Computed values

The neutral O vacancy (site 3 of 4) in GeSiO$_{4}$ in P2$_{1}$, no. 4 (24-atom simulation cell, with respect to the elemental phases) was studied in PBE+D3 (remark: doubtful: it includes the strain energy of another functional's geometry), where its formation energy equals 3.77 eV.

The neutral H interstitial in hafnium(IV) silicate in Cmmm, no. 65 (24-atom simulation cell, with respect to the elemental phases) was studied in MACE-MPA-0 (machine-learned potential), where its formation energy equals 0.09 eV.

Within PBE, a neutral Si vacancy (next to 2 Mo, 4 Si and 2 Ti) in Ti3MoSi8 in Imm2 (36-atom cell, from the pure elements) is found to have a formation energy of 0.25 eV.

Within PBEsol, the neutral Sn vacancy (site 2 of 2) in Sn$_{4}$Ge$_{2}$HfSiO$_{16}$ in Fmmm, no. 69 (24-atom simulation cell, with respect to the elemental phases) (remark: doubtful: it includes the strain energy of another functional's geometry) is found to have a formation energy of 10.99 eV.

A neutral In vacancy in zinc-blende InSb in F-43m (32-atom cell, In-rich) was studied in r²SCAN+SOC (remark: doubtful: it includes the strain energy of another functional's geometry), where its formation energy equals 3.20 eV.

Within PET-OMat-S (machine-learned potential), the neutral As vacancy (next to 1 Ga and 3 In) in In$_{2}$GaPAs$_{2}$ in Cm, no. 8 (36-atom simulation cell, with respect to the elemental phases) is found to have a formation energy of 2.14 eV.

Within PBEsol, a neutral Al-on-B antisite in Al$_{3}$BN$_{4}$ in P$\bar{4}$2m, no. 111 (32-atom supercell at +2.4% equibiaxial strain parallel to (001), pure elements as reservoirs) is found to have a formation energy of -2.08 eV.

A neutral O vacancy (site 4 of 5) in LaP3O9 in C2221 (26-atom cell, from the pure elements) was studied in PBEsol+D3(BJ) (remark: doubtful: it includes the strain energy of another functional's geometry), where its formation energy equals 4.32 eV.

The neutral O vacancy (next to 1 Cd, 1 Sn and 2 Zn) in CdZn$_{3}$Sn$_{2}$O$_{8}$ in Imm2, no. 44 (28-atom simulation cell, with respect to the elemental phases) was studied in PBEsol, where its formation energy equals 3.21 eV.

Within SevenNet-l3i5 (machine-learned potential), the neutral Zn vacancy (site 1 of 4) in Cd$_{2}$Zn$_{4}$Se$_{3}$Te$_{3}$ in P3m1, no. 156 (36-atom simulation cell, with respect to the elemental phases) is found to have a formation energy of 1.85 eV.

Within LDA, a neutral Sn vacancy in antifluorite Mg2Sn in Fm-3m (24-atom cell, Mg-rich) is found to have a formation energy of 1.57 eV.

A neutral Cd vacancy in ZnCdSe2 in R3m (28-atom cell, from the pure elements) was studied in PBE (remark: doubtful: it includes the strain energy of another functional's geometry), where its formation energy equals 2.50 eV.

The neutral N vacancy in HfTaCN in R3m, no. 160 (28-atom simulation cell, with respect to the elemental phases) was studied in LDA (remark: doubtful: it includes the strain energy of another functional's geometry), where its formation energy equals 3.04 eV.

A neutral Bi-on-Se antisite in a sheet of Bi$_{2}$Te$_{2}$Se (35-atom simulation cell, with respect to the elemental phases) was studied in revPBE (remark: doubtful: it includes the strain energy of another functional's geometry), where its formation energy equals 2.04 eV.

Within r2SCAN, the neutral Cu interstitial in monteponite (cadmium monoxide) (32-atom supercell, O-rich conditions) is found to have a formation energy of 3.01 eV.

Within MACE-MPA-0 (machine-learned potential), a neutral In vacancy in Y2ScInN4 in C2/m (32-atom cell, from the pure elements) is found to have a formation energy of 2.88 eV.